First-principles data

TiSi2 in Fddd, slip by 1/2[01-1] on (011), between atomic planes 2.08 Å apart, axes b < a < c; PBEsol on r²SCAN geometries (remark: not checked against measurements); unstable stacking fault energy γ_usf with relaxation only normal to the slip plane 2196 mJ/m²
4-atom silver nucleus on α-cristobalite SiO2(101) bearing 4.9 single (non-geminal) silanols per nm², lowest-energy isomer identified, without surface reaction; GGA-PBEsol (remark: the same calculation in r2SCAN+rVV10 missed its lab check); energy released per atom when isolated adatoms aggregate into the cluster (positive if exothermic) 1.31 eV; formation energy per atom relative to the bulk metal 1.55 eV; energy released per atom on forming the adsorbed cluster from free gas-phase atoms (positive if exothermic) 1.54 eV; E_2 + E_2 − EN (adsorbed clusters, N the total number of atoms) 0.73 eV
amorphous InGaZnO4 surface bearing 6.9 OH groups per nm², inhibitor layer of butanethiol (bound by BuSH + OH* → C4H9S* + H2O), 1.16 nm² surface unit cell; rev-vdW-DF2//r²SCAN+rVV10 (remark: r2SCAN+rVV10 missed its lab check on layers' densities and losses; one patch of a glass that a learned potential made; the slab has a lower form); differential reaction energy per molecule between coverages of 5.2 and 6 nm⁻² 0.26 eV
pristine W(110), reaction Hf(NMe2)4 → C8H23HfN4* + H* (by C-H scission; Hf(NMe2)4 = tetrakis(dimethylamido)hafnium) at a full inhibitor layer of CF3COOH (bound by CF3COOH → C2OF3* + O* + ½ H2; 3.4 per nm²), less one molecule per cell,, at a gas pressure of 10 Pa, in a 1.48 nm² simulation cell; transition-state theory on rev-vdW-DF2//r²SCAN+rVV10 (remark: not checked against measurements; with estimated vibrations); log10 of the probability of reaction per gas-surface collision at 250 °C -0.2
monoclinic HfO2 in P21/c, F on O's site next to a vacancy of O, charge 0, spin 1/2, on the O site with 4 Hf at a mean 2.20 Å and the O site with 3 Hf at a mean 2.08 Å, about C1 symmetry, nucleus: Hf with 6 O at 2.03 to 2.28 Å, 3.28 Å from the atom with the most spin; r²SCAN on HSE06 geometries; integrated spin magnetization in the atom's Voronoi volume 0.067 electrons
gaseous Si(CF3)4⁺, doublet, cation of: tetrakis(trifluoromethyl)silane; ωB97X-D3(BJ) (remark: the ion is at best metastable); zero-point energy 1.577 eV
otherwise bare Si(001)-(2×1), reaction BH2* → BH* + H* (decomposition of an adsorbed fragment; the group's H moves to a surface Si atom that is three or more bonds from its site, and its B atom bonds to a surface Si atom that is two bonds from its site) at neighbouring atoms of two dimers in one row (Si-BH2 and Si-H), surface cell area 2.36 nm²; r²SCAN+rVV10 (remark: the reference surface isn't in its lowest form; the surface rearranged as it relaxed); TS distance between the H and Si atoms that become bonded 1.90 Å; TS distance between the B and Si atoms that become bonded 2.08 Å; d(B–H) at the TS (bond cleaved) 2.03 Å; νi(TS), lower bound 1103 cm^-1
gas-phase electron-impact dissociative ionization e + CoOI → CoI⁺ + O + 2e; B2GP-PLYP-D3(BJ)//ωB97X-D3(BJ) (remark: not checked against measurements); thermochemical threshold at 0 K 12.67 eV
β-Si3N4 in P63/m, O on N's site, on the N site with 3 Si neighbours at a mean 1.74 Å, net spin 1 μB at charge -2 and 0 μB at charge -3, in a metastable form at charge -3; DD-r²SCAN (remark: it has rearranged away from the named sites; one charge is never the lowest (negative U)); offset ΔQ of the potential energy curve minima for charge states -2 and -3 1.79 amu^½ Å; maximum displacement of any atom between the q = -2 and q = -3 geometries 0.18 Å
surface reaction CH2NC(CH3)NC* + O* ⟶ CHNC(CH3)NC* + OH* on the Ru(0001) slab; r²SCAN+rVV10//rev-vdW-DF2 (remark: not checked against measurements); reaction energy with each species adsorbed separately 0.44 eV
incoming H atom adsorbed on Mo(110) with 8.0 Cl per nm² already on the surface, 1.12 nm² surface supercell; rev-vdW-DF2 (remark: this method missed its lab check on clean surfaces); E_form (ref. H2(g)) -0.48 eV; adsorption energy difference from the bare surface (positive if weaker) 0.23 eV
SiIOCH3* → CH3O* + SiI* on Si-terminated NbSi2(10-12); harmonic transition-state theory on RPBE//rev-vdW-DF2 (remark: a pose with a barely broken bond is lower; the barrier may be too low, as DFT didn't follow the whole path); common logarithm of the rate constant of the back reaction in s⁻¹ per site, at 300 °C and unit coverages 5.1